First-principles data

Crystal & System & Functional & Remark & Result \\
\hline
Ta-substituted 2H-WSe2 (P63/mmc, 4.17% of W replaced, N_Ta = 6.7×10²⁰ cm⁻³) & bulk layered crystal, periodic array of neutral dopants, at the undoped r2SCAN+rVV10 lattice, no spin-orbit coupling & TASK on r2SCAN+rVV10 geometries & the same calculation in HSE06 missed its lab check & conductivity effective mass along c for the undoped host with rigid bands at the same hole concentration 1.18 m₀; optical mass for E ⊥ c in the rigid-band model of the undoped crystal at matched hole density 0.708 m₀ \\
ZnO:Hf (P6_3mc, N_Hf = 5.9×10²⁰ cm⁻³, substitutional on 1.39% of the Zn sublattice) & periodic array of neutral dopants, at the undoped r2SCAN lattice, no spin-orbit coupling & TASK on r2SCAN geometries & the same calculation in HSE06 missed its lab check & optical effective mass along the c axis (undoped host, rigid bands, same electron concentration) 0.447 m₀; conductivity effective mass perpendicular to c (pristine host, rigid-band model, same electron density) 0.467 m₀ \\
N-substituted 4H-SiC (P63mc, dopant concentration 3.8×10²⁰ cm⁻³, 0.781% of C positions) & periodic array of neutral dopants, site beside 4 Si (hexagonal), at the undoped r2SCAN lattice, site symmetry 3m, no spin-orbit coupling & TASK on r2SCAN geometries & the same calculation in HSE06 missed its lab check; another form is close in energy, and other methods may prefer it & optical effective mass along the c axis (undoped host, rigid bands, same electron concentration) 0.404 m₀; conductivity effective mass perpendicular to c (pristine host, rigid-band model, same electron density) 0.384 m₀ \\
tantalum-doped R3m InGaZnO4 with a dopant concentration of 3.1×10²¹ cm⁻³ (25% of the indium sites) & crystal with Ga and Zn in separate layers, periodic array of neutral dopants, at the undoped r2SCAN lattice, no spin-orbit coupling & TASK on r2SCAN geometries & the same calculation in HSE06 missed its lab check; dopant states pin the Fermi level, so the carrier count is an estimate & optical effective mass along the c axis (undoped host, rigid bands, same electron concentration) 1.06 m₀; conductivity effective mass perpendicular to c (pristine host, rigid-band model, same electron density) 0.513 m₀ \\
ZnO (P63mc) with F on 2.08% of the O sites (8.8×10²⁰ cm⁻³) & periodic array of neutral dopants, at the undoped r2SCAN lattice, no spin-orbit coupling & r2SCAN & the same calculation in HSE06 missed its lab check & optical effective mass along the c axis (undoped host, rigid bands, same electron concentration) 0.425 m₀; conductivity effective mass perpendicular to c (pristine host, rigid-band model, same electron density) 0.444 m₀ \\
InGaZnO4 (R3m) with Hf on 25% of the In sites (3.1×10²¹ cm⁻³) & crystal with Ga and Zn in separate layers, periodic array of neutral dopants, at the undoped r2SCAN lattice, no spin-orbit coupling & TASK on r2SCAN geometries & the same calculation in HSE06 missed its lab check & optical effective mass along the c axis (undoped host, rigid bands, same electron concentration) 1.07 m₀; conductivity effective mass perpendicular to c (pristine host, rigid-band model, same electron density) 0.549 m₀ \\
Si3Ge:P (host space group P-4m2, [P] = 2.5×10²⁰ cm⁻³, 2.08% of Ge sites) & ordered alloy, periodic array of neutral dopants, at the undoped r2SCAN lattice, no spin-orbit coupling & TASK on r2SCAN geometries & the same calculation in HSE06 missed its lab check & optical effective mass along the c axis (undoped host, rigid bands, same electron concentration) 0.321 m₀; conductivity effective mass perpendicular to c (pristine host, rigid-band model, same electron density) 0.557 m₀ \\
InGaZnO4 (R3m) with Sn on 25% of the Ga sites (3.1×10²¹ cm⁻³) & crystal with Ga and Zn in separate layers, periodic array of neutral dopants, at the undoped r2SCAN lattice, no spin-orbit coupling & LAK on r2SCAN geometries & the same calculation in HSE06 missed its lab check & optical effective mass along the c axis (undoped host, rigid bands, same electron concentration) 0.960 m₀; conductivity effective mass perpendicular to c (pristine host, rigid-band model, same electron density) 0.555 m₀ \\